Simulation summary

According to AM05, a Si3CSn2(100) slab (Imm2) (11.2 Å film) has a surface formation energy of 0.58 J/m2.
According to GGA-PBEsol, TiTaO4 (Pmn2_1) has a mass density of 7.306 g/cm3, an avg. NN distance rNN of 1.969 Å, a cell length a of 2.967 Å, a unit cell dimension b of 9.487 Å, a lattice parameter c of 4.729 Å and a mean nearest-neighbour (NN) distance of tantalum for a coordination number of 6 of 2.022 Å.